First-principles data

Compound & Space group & Method & Result \\
\hline
Hf$_{4}$SSe$_{7}$ & P3m1, trigonal & BEEF-vdW & cell volume per atom 27.1 Å3/atom \\
CuGa3P2Te2 & P-4m2 & DFT-r2SCAN & theoretical density 5.196 g/cc; mean nearest-neighbor separation 2.448 Å; unit cell dimension a 4.030 Å; c-axis lattice parameter 11.61 Å; average distance from the Ga site to its 4 nearest neighbors 2.472 Å \\